Computed values

| formula | case | method | remark | Bader charge of the reacting Si atom at the transition state [e] | Bader charge of the reacting Ru atom at the transition state [e] |
|---|---|---|---|---|---|
| a-SiO2 with a surface OH coverage of 4.1 per nm² | reaction O-[C3H9Si]* + Ru(acac)3 → O-Ru(acac)2* + [C3H9Si]acac (Ru(acac)3 = tris(acetylacetonato)ruthenium) at a full inhibitor layer of (dimethylamino)trimethylsilane (bound by SiMe3(NMe2) + H* → SiC3H9* + C2H7N; 2.8 per nm²), less one molecule per cell,, supercell area of 1.45 nm² | r2SCAN+rVV10 | one patch of a glass that a learned potential made; the slab has a lower form | 3.01 | 1.67 |